FrScS2 (space group P63/mmc) by PET-MAD-S 1.6 (machine-learned potential) -> K0 53 GPa
Fe5Rh (space group C2/m) by DFT (PBEsol) -> net spin moment 2.21 Bohr magnetons per atom
Mn2CoGe (space group F-43m) by HSE06 hybrid DFT (remark: doubtful: the run may have ended in a false, metastable or unconverged electronic or spin state) -> electronic density of states near the Fermi level (within about 0.2 eV) 0.164 states/eV per atom, near-EF spin polarization 65.79 %, maximum site-projected spin moment 3.984 μ_B
ZrV3Ru4 (space group Im-3m) by HSE06 hybrid DFT -> electronic density of states near the Fermi level (within about 0.4 eV) 0.507 states/eV per atom, near-EF spin polarization 67.96 %, maximum site-projected spin moment 1.614 μ_B, energy of mixing ΔE_mix (reference states: VRu and ZrRu, both in space group Pm-3m) -21.13 meV atom⁻¹
CsRb2BiF6 (space group R3), ε_biax = -1% in the (0001) plane by r2SCAN+SOC -> V/N 23.2 Å³/atom
BaCa2O3 (space group Immm) by DD-r2SCANH -> calculated band-gap energy 5.34 eV
KBiSn2O6 (space group P4mm) by DFT (PBEsol) -> formation energy from the elements -1.57 eV per atom
Mn3CoRu5Bi3 (space group Imm2) by HSE06 hybrid DFT -> net spin moment 1.16 Bohr magnetons per atom
Ti8PbGe3 (space group Imm2) by r2SCAN meta-GGA -> lattice constant a 4.568 Å, lattice parameter b 10.88 Å, c lattice constant 7.933 Å, density ρ 6.804 g/cc, avg. NN distance rNN 2.631 Å, minimum first-shell coordination distance d_min of Ge 2.558 Å
Cd2SSe (space group P-4m2), ε_biax = +4.5% in the (110) plane by r2SCAN meta-GGA -> calculated band-gap energy 0.98 eV
Sn2PbSi (space group P3m1) by DFT (PBEsol) -> lowest ω_opt(Γ) (< 0 if imaginary) 20.89 cm⁻¹
WSe4 (space group P4/mcc) by SCAN (remark: doubtful) -> electronic density of states near the Fermi level (within about 0.2 eV) 0.462 states/eV per atom
Ga4SeS3Te2 (space group Cm) by r2SCAN meta-GGA -> frequency of the highest optical mode at Γ in the computed cell 369.4 cm⁻¹, energy of mixing ΔE_mix (reference states: Ga2Se2Te and Ga2S2Te, both in space group I41md) 0.772 meV atom⁻¹
Na2TlInBr4 (space group P2/m), -1.5% uniaxial strain along [100] by HSE06 hybrid DFT -> maximum first-shell Br–neighbour separation r_max 3.339 Å, ⟨ε⊥⟩ 0.478 %
LaPtNAs (space group P4/nmm) by PET-OMat-S (machine-learned potential) -> V/N 18.6 Å³/atom
MgRhCu2 (space group I-4m2) by r2SCAN meta-GGA -> basal-plane ρλ 11.46 10⁻¹⁶ Ω m², product of resistivity and electron mean free path along the c direction 9.376 10⁻¹⁶ Ω m²
Zn4STe3 (space group P3m1) by r2SCAN meta-GGA -> electron effective mass 0.17 m_0
Ba2TcH7 (space group Cm) by PET-OMat-S+D3(BJ) (machine-learned potential) -> G_VRH 11.44 GPa, isotropic Young's modulus in the Voigt–Reuss–Hill (VRH) scheme 31.15 GPa, ν (Hill average) 0.362, vL (polycrystal) 3.412 km s⁻¹, transverse elastic wave velocity in the polycrystal 1.587 km s⁻¹, elastic Debye temperature θD 221.4 K
Sn2Ge2STe3 (space group R3m) by DFT-LDA -> formation energy from the elements -0.22 eV per atom
Zr3Se4Te2 (space group P-3m1) by rVV10 -> lowest ω_opt(Γ) (< 0 if imaginary) 20.51 cm⁻¹
WCu (space group P63/mmc), constrained to the NbCu lattice by r2SCAN meta-GGA -> basal-plane ρλ 8.786 10⁻¹⁶ Ω m², product of resistivity and electron mean free path along the c direction 7.828 10⁻¹⁶ Ω m²
MgTiPd2 (space group Immm) by HSE06 hybrid DFT -> electronic density of states near the Fermi level (within about 0.4 eV) 0.611 states/eV per atom
V3Mo2 (space group R-3m), -0.75% uniaxial strain along [0001] by r2SCAN meta-GGA (remark: without LO-TO splitting) -> ω_max(Γ) 278 cm⁻¹
Hg3BiClI2 (space group Pm) by LDA+SOC (remark: doubtful: the gap is so narrow that the bands may be crossed or inverted) -> calculated smallest direct gap 0.173 eV